Calculated properties

When the surface step Al(N(CH$_3$)$_2$)2(EtCp)(a) → Al(N(CH$_3$)$_2$)2(a) + EtCp(a) on Al/Co-terminated CoAl (110) is calculated with RPBE//rev-vdW-DF2 (remark: an adsorbate's ring lies on the surface, and has nearly left its metal), the energy barrier for the surface reaction from the adsorbed initial state is 0.11 eV.

When the Be-Mn pair (BeGa–MnGa) in wurtzite gallium nitride (charge -1, spin 2, about Cs symmetry, nucleus: Be with 4 N at 1.82 to 1.83 Å, part of the defect, 3.13 Å from the atom with the most spin) is calculated with DFT-HSE06, the A$_{iso}$(⁹Be) is -0.87 MHz, the dipolar hyperfine coupling constant T of ⁹Be (A∥ = a$_{iso}$ + 2T) is -0.35 MHz, the ⁹Be nuclear quadrupolar coupling constant C$_Q$ is 0.11 MHz, the Voronoi spin population of the atom is 0.012 electrons, the atomic s spin population ρ$_s$ (PAW sphere) is 0.002 electrons and the integrated p spin density inside the atomic PAW sphere is 0.007 electrons.

When a neutral Cd atom on Ga's site in clean GaAs(111)B-(2×2) surface (slab model with a 1.66 nm² lateral cell) is calculated with HSE06-D3(BJ)//r2SCAN+rVV10 (remark: r2SCAN+rVV10 missed its lab check), the layer-6-to-layer-4 segregation energy, negative values favour segregation is -0.10 eV.

We ran RPBE//r2SCAN+rVV10 on the etch step (*GeH)(*Si)2Si(OH) + HBr(g) → (*GeH)(*Si)SiBr(OH) + *SiH (HBr breaking the Si-Si back bond) on Si$_{0.5}$Ge$_{0.5}$(100) with Si–Ge heterodimers capped by OH at Si and H at Ge, on alternate sides of the row (site Si initially bonded to O (1.66 Å), Si (2.35 Å), Si (2.37 Å) and Ge (2.47 Å), 1.22 nm² cell) (remark: not checked against measurements; one random arrangement of the alloy) and found that its energy of adsorption before the reaction step (negative if bound) is -0.08 eV and its reaction energy relative to the separated reactants, at the most favorable site found is -0.06 eV.

We ran HSE06-D3(BJ)//r2SCAN+rVV10 on the reaction H* + H* → H2(g) (recombinative desorption) at two bonded surface atoms (Ga-H and Bi-H) on otherwise clean GaAs(110) surface (slab model with a 1.35 nm² lateral cell) (remark: r2SCAN+rVV10 missed its lab check on barriers) and found that its activation energy barrier (E$_a$) is 0.75 eV and its E$_a$,rev (from adsorbed products) is 1.28 eV.

We ran r2SCAN+rVV10 on the reaction Si-CH3 + CH3OH → Si-OCH3 + CH4 of one molecule with one Si-CH3 bond in amorphous hydrogenated silicon carbide (a-SiC:H) containing 42 at.% hydrogen (Si$_{40}$C$_{44}$H$_{60}$ model) (at a 1.89 Å bond chosen for low product energy, attacked Si: 4 C, leaving C: 3 H + 1 Si at 104°, 109° and 122° to the bond) (remark: the glass is a bond-switching model) and found that its zero-point correction ΔE$_{ZPE}$ for the intact molecule adjacent to the bond before reaction (vs. isolated molecule and pristine glass) is 0.07 eV, its ZPE of the transition state minus that of the free gas and the empty glass is -0.04 eV and its zero-point contribution to the reaction energy (referenced to the isolated molecule and the empty glass, by-product in the gas phase) is -0.02 eV.

We ran HSE06 ΔSCF on r2SCAN+rVV10 geometries on a surface O atom (bonded to H and 2 Hf; donating an H bond to F; 0.4 Å below the adsorbate-free surface's top heavy atom) beside reacted MoF6 (split into F5Mo (on O) and F (on Hf)) on aminated (001) surface of monoclinic HfO$_2$ with 3.8 bridging NH$_2$ and 3.8 bridging OH groups per nm² (surface concentration Γ = 0.95 nm⁻²) (remark: its lab check passed, but had no case like this; the surface is metastable, as it has a lower form; other products may be lower) and found that its O 1s binding energy (referenced to the vacuum level of the adsorbate-free surface, calibrated to one measured line) is 536.19 eV and its binding energy offset of the oxygen 1s photoemission peak from the substrate's own peak is 1.49 eV.

We ran optB88-vdW on rev-vdW-DF2 geometries on an ordered monolayer of the carboxylic acid C11H5F17O2 (R-COOH → RCOO* + ½ H2, R = 1H,1H,2H,2H-perfluorodecyl) on bare Pd(111) substrate (2.54 molecules/nm², 1 per cell) (remark: not checked against measurements; r2SCAN+rVV10's magnetism here may be an artefact; noisy by about 0.05 eV) and found that its φ (uncoated substrate) is 5.58 eV.

We ran rev-vdW-DF2//r2SCAN+rVV10 on the removal of one surface atom as RuF4(g) on clean Ru(10-10) surface after uptake of 17.4 F atoms/nm² (periodic surface cell, 0.92 nm² in area) (remark: not checked against measurements; a rebuilt layer, which a real surface needn't reach; an upper bound; its electronic state is in doubt; r2SCAN+rVV10's magnetism here may be an artefact) and found that its energy of removal at the most favourable site found, using surface ligands where any are needed is 1.07 eV.

We ran DFT-HSE06 on an O vacancy in amorphous In-Ga-Sn-Zn oxide (In:Ga:Sn:Zn = 2:1:1:2) (remark: a learned potential made the glass; not checked against measurements; the RPA puts such levels lower in energy; some of its traps are shallow in r2SCAN, and may ionise in a larger cell) and found that its std. dev. of the charge-state transition level ε(+2/0) over sites is 0.35 eV, its SD of the (+2/0) CTL over sites, with any downhill hop taken in both charge states is 0.30 eV and its site-to-site standard deviation of the ε(+2/0) charge-transition level, both charge states at the same site is 0.40 eV.

When the etch step (*Ge)2GeI2 → the surface without it + GeI2(g) (GeI2 leaving; once the site has reacted with 1 HI) on Ge(111) covered by 1 ML H (one per top Ge atom) (periodic surface cell, 1.25 nm² in area) is calculated with RPBE//r2SCAN+rVV10 (remark: r2SCAN+rVV10 missed its lab check on barriers; the product is barely a minimum; the saddle may be that of another motion), the reverse activation barrier relative to the adsorbed products is -0.01 eV.

When Ru(CH3C(CH)C(CH2)CH3) adsorbed on Ru/Si-terminated CsCl-type RuSi(110) precovered with 14.4 Si per nm² (0.97 nm² cell) is calculated with RPBE//rev-vdW-DF2 (remark: the same calculation in rev-vdW-DF2 missed its lab check on clean surfaces; the surface itself rearranges; an adsorbed state may be short-lived; it binds differently on the clean surface), the coverage-induced change in adsorption energy from the clean surface (positive if weaker) is -1.49 eV.

When the N-Re pair (NSe–ReW) in 2H-tungsten diselenide [P6$_3$/mmc, hexagonal] (2H polytype, at the measured lattice, charge 0, atom: Re with 1 N at 2.03 Å and 5 Se at 2.51 to 2.53 Å, part of the defect) is calculated with HSE06 ΔSCF on r2SCAN geometries (remark: such values missed their lab check, which had only other elements; the frozen core may make Re's shifts too large), the Re 4f binding energy minus that of rhenium substituting for tungsten in charge state +1 is -0.23 eV.

We ran HSE06-D3(BJ)//r2SCAN+rVV10 on the etch step (*N)2SiF2 + HF(g) + H2O(g) → (*N)SiF3 + *NH + H2O(g) (HF breaking the Si-N back bond, with H2O as the proton's relay; once the site has reacted with 1 HF; the site also has a dative bond to *NH2) on (0001) surface of β-Si$_3$N$_4$ terminated by F (6.0 nm⁻²) and NH (6.0 nm⁻²) (simulation box with 1.50 nm² in-plane area) (remark: one edge is a state of the slab's back) and found that its theoretical gap between the highest occupied and lowest unoccupied levels of the thin slab before reaction, including surface states is 5.00 eV, its position of the slab's highest filled level prior to reaction, with the vacuum level set to zero is -7.13 eV, its E$_{LUMO}$ − E$_{vac}$ of the slab before reaction is -2.13 eV and its theoretical band gap of the thin slab at the transition state, including surface states is 4.99 eV.

We ran G0W0@ωB97X-D3(BJ)//ωB97X-D3(BJ) on gaseous SiF2(NiPr2) (name: (diisopropylamido)difluorosilicon) (remark: not checked against measurements) and found that its negative of the energy of occupied level 13 relative to vacuum, counted from the highest, degenerate levels grouped is 15.1 eV, its negative of the energy of occupied level 14 relative to vacuum, counted from the highest, degenerate levels grouped is 15.2 eV, its negative of the energy of occupied level 15 relative to vacuum, counted from the highest, degenerate levels grouped is 15.3 eV, its negative of the energy of occupied level 16 relative to vacuum, counted from the highest, degenerate levels grouped is 15.3 eV, its negative of the energy of occupied level 17 relative to vacuum, counted from the highest, degenerate levels grouped is 15.8 eV and its negative of the energy of occupied level 18 relative to vacuum, counted from the highest, degenerate levels grouped is 16.1 eV.

When H2 adsorbed on Al-terminated γ-TiAl(110) precovered with 4.4 N(CH3)2 per nm² (slab area 1.37 × 10⁻¹⁴ cm² per cell) is calculated with rev-vdW-DF2, the internal H-H bond length of the adsorbate is 0.75 angstrom.

When the Hf-S pair (HfSi–SO) in α-quartz silica [P3$_2$21, trigonal] (charge +1, spin 1/2, about C1 symmetry, nucleus: O with 2 Si at 1.60 to 1.62 Å, 3.05 Å from the atom with the most spin, the lower in isotropic coupling's size of 2 such) is calculated with r2SCAN on HSE06 geometries, the ¹⁷O C$_Q$ is -5.03 MHz and the Voronoi spin population of the atom is 0.028 electrons.

When Cu_Si substitutional defect at the coincidence-site interface of B20-type CoSi(001) and Ti-terminated TiN(111) (solute at the most open of the Si sites, 1.15 nm² of interface per solute, matching 6:15 surface unit cells, rotated 0°, TiN at 1.5% and -2.4% strain) is calculated with DFT-r2SCAN (remark: not checked against measurements; an idealized interface, with no sites tried inside the TiN; r2SCAN probably overstates its magnetism; the host has moments that may be an artifact; the interface was relaxed in a higher electronic state), the segregation energy E$_{seg}$ (zero: solute substituting in bulk CoSi, negative: bound) is -0.71 eV.

We ran r2SCAN ΔSCF on HSE06 geometries on a Si atom (bonded to 2 O at 1.64 to 1.67 Å, 1 N at 1.73 Å and 1 Si at 2.42 Å; 1.5 Å from the defect's centre; 1.5 Å into the amorphous Si4O5N2 from the interface) at an N vacancy (charge 0; spin moment 1 μB; 0.4 Å into the amorphous Si4O5N2 from the interface) in a stack of Si$_4$O$_5$N$_2$ on (001)-oriented Si (remark: atoms' shifts narrowly missed their lab check; one small model of the interface; the mean of any spin-split line; the frozen core made Si's shifts 12% too large in test molecules) and found that its ΔE$_B$(Si 2p) relative to the same atom in the defect-free system is -0.53 eV.

When the reaction Ga-O + CH3OH → Ga-OCH3 + H-O of one molecule with one Ga-O bond in amorphous phase of InGaZnO$_4$ (at one 1.85 Å bond picked as typical, with the attacked Ga bonded to 4 O, and the leaving O to 1 Ga, 1 Zn and 1 In at angles of 112° and 119° to the bond) is calculated with PBE0-D3(BJ) on r2SCAN+rVV10 geometries (remark: the same calculation in r2SCAN+rVV10 missed its lab check on reaction energies; a learned potential made the glass; other bonds change too; the search is unsure in glasses with a metal; the molecule falls apart with no barrier; the attacked bond doesn't fully break), the net reaction energy E$_{rxn}$ (reference: molecule in vacuum and empty glass matrix, negative values favorable) is 1.96 eV.

When Si$_2$Cl$_6$(ads) → SiCl$_2$SiCl$_3$(ads) + Cl(ads) on Si-terminated CoSi$_2$(111), acac-precovered at 3.4 nm⁻² (1.49 nm² cell, acac: acetylacetonate) is calculated with RPBE//rev-vdW-DF2 (remark: the layer has a lower arrangement that the search missed; counts from the reactant's rearranged layer; the top may be too high, as its layer is in a higher form than the reactant's; the barrier may be too low, as DFT didn't follow the whole path), the E$_{TS}$ − E(gas-phase reactant) is 2.14 eV.

When Be on Al's site next to Zr on Al's site in wurtzite AlN [P63mc] (charge +1, spin 1/2, about C1 symmetry, nucleus: N with 4 Al at 1.89 to 1.90 Å, 2.87 Å from the atom with the most spin) is calculated with DD-PBE0 on HSE06 geometries, the a$_{iso}$(¹⁴N) is 3.75 MHz, the dipolar hyperfine coupling T of ¹⁴N (A∥ = A$_{iso}$ + 2T) is 2.64 MHz, the C$_Q$(¹⁴N) is 0.18 MHz and the Voronoi spin population of the atom is 0.045 electrons.

We ran DFT-r2SCAN on a Hf dopant on an Y site (HfY) in cubic yttrium oxide (Y site, CN = 6 (O), d$_{avg}$ = 2.28 Å, M = 1 μB (q = 0), 0 μB (q = -1), metastable at q = 0) (remark: this method missed its lab check) and found that its charge-state transition level (0/−) referenced to the VBM is 4.62 eV and its charge-state transition level (0/−) under the CBM is 0.05 eV.

We ran DFT-r2SCAN on the S-H pair ($\mathrm{S_{P}}$–$\mathrm{H_{i}}$) in zinc-blende gallium phosphide (charge 0, C3v symmetry, local vibrational mode: the 2nd highest of 3 found about its light atoms, a bend or wag of H across its bond to Ga, 2-fold degenerate) and found that its Δω$_{harm}$ (H→D at the defect) is -231.1 cm-1 and its H/D wavenumber ratio in the harmonic approximation on deuteration of the defect is 1.392.

When Nb on Zr's site next to interstitial O in monoclinic ZrO2 [P21/c] (charge -2, spin 1/2, about C1 symmetry, nucleus: Zr with 8 O at 2.08 to 2.52 Å, 3.39 Å from the atom with the most spin) is calculated with PBEsol on HSE06 geometries (remark: not checked against measurements), the C$_Q$(⁹¹Zr) is 35.8 MHz.

When the ligand transfer O* + TaF5 → O-TaF4* + F*, which hands F to a top Mg atom (originally bonded to 5 O) on MgO(100) at zero adsorbate coverage (periodic surface cell, 1.41 nm² in area) is calculated with r2SCAN+rVV10 (remark: the saddle may be that of another motion), the ΔZPE of activation from the adsorbed state is -0.02 eV and the ΔZPE of the transition state relative to the separated reactants is 0.02 eV.

We ran DFT-r2SCAN on a Ga atom (bonded to 4 O; 3.22 Å from the defect) at interstitial H (charge -1; as H on metal; nearest metals Ga at 1.6 Å, Ga at 2.3 Å, Ga at 3.0 Å, Ga at 3.1 Å and Ga at 3.2 Å) in Ga$_2$O$_3$ (amorphous) (remark: not checked against measurements; a learned potential made the glass; usually not the lowest form at this charge; without the cell's charged background, about 0.2 eV higher per unit of positive charge; with the core hole its sign may differ) and found that its ΔE$_B$(Ga 1s, initial state) with respect to the pristine-film Ga average is -0.18 eV and its initial-state Ga 1s core-level binding energy shift relative to the same atom in the defect-free structure is -0.08 eV.

When the reaction HfCl4 → HfCl3* + Cl* (dissociative adsorption) on pristine Ta(110) surface (slab model with a 1.23 nm² lateral cell) is calculated with rev-vdW-DF2//r2SCAN+rVV10 (remark: not checked against measurements), the energy of adsorption before reaction, with negative values for bound states is -2.66 eV and the overall reaction energy, from the separated reactants to the product is -2.94 eV.

When Ni at the CSL interface of Mo(110) with two graphene layers (substitution at the most compressed Mo site, coverage one solute per 1.12 nm², 16:22 surface-cell coincidence, twist 6.2°, graphene strained -0.1%/-2.6%) is calculated with r2SCAN+rVV10 (remark: not checked against measurements; an idealized interface, with no sites tried inside the graphene), the segregation energy relative to a substitutional site in bulk Mo (negative = favorable segregation) is -0.98 eV.

When interstitial Ar ($\mathrm{Ar_{i}}$) in Ru-Al compound Ru$_2$Al$_3$ [I4/mmm, tetragonal] (in equilibrium with argon at 1 bar, assuming no compound precipitates) is calculated with RPBE on rescaled r2SCAN geometries (remark: not checked against measurements; the small cell strains the interstitial, raising its energy), the log10 of the argon solubility (atoms per host atom) at 100 °C is -157.2, the log10 of the argon solubility (atoms per host atom) at 400 °C is -90.4 and the log10 of the argon solubility (atoms per host atom) at 800 °C is -59.4.

We ran DFT-PBEsol on interstitial Ge diffusion in rhombohedral perovskite lanthanum aluminate (path: the lowest for long-range travel along one line, charge +4) (remark: rough, as the host's stress is far from linear; a rival form or path lies close; not checked against measurements) and found that its lowest eigenvalue of the saddle-point elastic dipole tensor relative to the orientation-averaged ground state (positive for lattice expansion) is -4.2 eV, its intermediate principal component of the activation elastic dipole, saddle point minus orientation-averaged ground state (positive if it expands the crystal) is -0.5 eV and its highest principal value of the activation elastic dipole tensor (saddle point minus orientation-averaged ground state, positive for expansion) is 19.0 eV.

We ran DD-r2SCAN on N on O's site next to S on O's site in wurtzite ZnO [P63mc] (in its lowest form at each charge) (remark: not checked against measurements) and found that its relaxation volume ΔV$_{rel}$ of the +1 charge state, Fermi energy at the valence band edge is 14.6 Å³, its defect relaxation volume in charge state +1 at E$_F$ = E$_{CBM}$ is 17.1 Å³, its dΔE_f/dε for (001) in-plane biaxial strain (positive in tension), q = +1, ε$_F$ = 0 at the VBM is -65 meV/%, its dE_f/dε for uniaxial stress ∥ [100] (ε > 0 in tension, q = +1, E$_F$ = E$_{VBM}$, min. over orientations) is -84 meV/% and its upper limit over orientations of the formation energy vs. tensile strain slope, uniaxial stress along [100], charge +1, Fermi energy at the valence band edge is 75 meV/%.